Calculated properties

crystal & system & method & remark & result \\
\hline
bare W(110) slab & reaction Hf(NMe2)4 → Hf(NMe2)3* + NMe2* (Hf(NMe2)4 = tetrakis(dimethylamido)hafnium) at a full inhibitor layer of benzotriazole (bound by benzotriazole → C6H5N3*; 2.0 per nm²), 1.48 nm² periodic slab model & optB88-vdW//r2SCAN+rVV10 & not checked against measurements & transition-state energy relative to the separated reactants 0.76 eV; energy barrier with respect to the adsorbed state 2.02 eV; TS energy on the inhibited surface relative to that on the uninhibited surface, each at its best site 3.73 eV; reaction energy from the separated reactants to the adsorbed products -1.34 eV \\
bare Mo(110) slab & reaction HfCpCl3 → C5H4Cl3Hf* + H* (by C-H scission; HfCpCl3 = trichloro(cyclopentadienyl)hafnium), 1.12 nm² periodic slab model & RPBE//r2SCAN+rVV10 & r2SCAN+rVV10 missed its lab check on barriers; a lower path may exist; other bonds change too & transition-state energy relative to the separated reactants -0.11 eV \\
methylated amorphous SiO2 as a model for SiOCH, with 2.8 Si–CH3 nm⁻² and 1.4 OH nm⁻² & reaction [C4H12NSi]* + Ru(cymene)(chd) → [C4H12NSi]Ru(cymene)* + chd (Ru(cymene)(chd) = (1,3-cyclohexadiene)(p-cymene)ruthenium) at a full inhibitor layer of bis(dimethylamino)dimethylsilane (bound by SiMe2(NMe2)2 + H* → SiC4H12N* + C2H7N; 0.7 per nm²), 1.45 nm² periodic slab model & optB88-vdW//r2SCAN+rVV10 & not checked against measurements; from a constrained structure, not a true saddle; one patch of a glass that a learned potential made; the products lie above the transition state; the slab may have a lower form; the top may be a constrained point on the way into the layer & transition-state energy relative to the separated reactants 1.20 eV \\
bare Ru(0001) slab & reaction RuCp2 → C10H9Ru* + H* (by C-H scission; RuCp2 = bis(cyclopentadienyl)ruthenium) at a full inhibitor layer of bis(dimethylamino)dimethylsilane (bound by SiMe2(NMe2)2 → SiC6H17N2* + ½ H2; 1.9 per nm²), less one molecule per cell,, 1.57 nm² periodic slab model & rev-vdW-DF2//r2SCAN+rVV10 & not checked against measurements; the top may be a constrained point on the way into the layer & transition-state energy relative to the separated reactants -0.37 eV; TS energy on the inhibited surface relative to that on the uninhibited surface, each at its best site 1.35 eV \\
amorphous Si3N4 with 4.3 NH2 and 4.3 NH per nm² & reaction [C2F3O2]* + Mo(CO)6 → [C2F3O2]Mo(CO)5* + CO at a full inhibitor layer of CF3COOH (bound by CF3COOH + NH2* → C2O2F3* + NH3; 3.4 per nm²), less one molecule per cell,, 1.16 nm² cell & HSE06-D3(BJ)//r2SCAN+rVV10 & not checked against measurements; its edge-sharing tetrahedra may be unusually reactive; one patch of a glass that a learned potential made; the slab has a lower form & transition-state energy relative to the separated reactants 0.88 eV; energy barrier with respect to the adsorbed state 1.54 eV; reaction energy from the separated reactants to the adsorbed products 0.38 eV; net reaction energy with reactants and products at infinite separation 0.59 eV \\
a-WO3 with 4.1 OH/nm² (W native oxide model) & reaction O-H* + MoCl5 → O-MoCl4* + HCl at a full inhibitor layer of butylphosphonic acid (bound by BuPO3H2 + OH* → PC4H10O3* + H2O; 1.4 per nm²), less one molecule per cell,, 1.46 nm² periodic slab model & HSE06-D3(BJ)//r2SCAN+rVV10 & not checked against measurements; one patch of a glass that a learned potential made & transition-state energy relative to the separated reactants -0.46 eV; energy barrier with respect to the adsorbed state 0.86 eV; TS energy on the inhibited surface relative to that on the uninhibited surface, each at its best site -0.21 eV; reaction energy from the separated reactants to the adsorbed products -1.27 eV; net reaction energy with reactants and products at infinite separation -0.89 eV \\
bare Co(0001) slab & reaction Ru(EtCp)2 → C14H17Ru* + H* (by C-H scission; Ru(EtCp)2 = bis(ethylcyclopentadienyl)ruthenium) at a full inhibitor layer of (dimethylamino)trimethylsilane (bound by SiMe3(NMe2) → SiC5H14N* + ½ H2; 2.0 per nm²), 1.47 nm² periodic slab model & r2SCAN+rVV10 & not checked against measurements; the inhibitors move aside, over an unknown barrier & transition-state energy relative to the separated reactants 0.31 eV; energy barrier with respect to the adsorbed state 1.21 eV; TS energy on the inhibited surface relative to that on the uninhibited surface, each at its best site 0.93 eV; reaction energy from the separated reactants to the adsorbed products -0.32 eV \\
clean TiN(100) surface & reaction [C4H9O3P]H* + RuCp2 → [C4H9O3P]Ru(C5H5)* + CpH (RuCp2 = bis(cyclopentadienyl)ruthenium) at a full inhibitor layer of butylphosphonic acid (bound by BuPO3H2 → PC4H10O3* + ½ H2; 5.6 per nm²), less one molecule per cell,, 1.78 nm² periodic slab model & optB88-vdW//r2SCAN+rVV10 & not checked against measurements & transition-state energy relative to the separated reactants 2.02 eV; energy barrier with respect to the adsorbed state 2.86 eV; reaction energy from the separated reactants to the adsorbed products 1.94 eV; net reaction energy with reactants and products at infinite separation 2.06 eV \\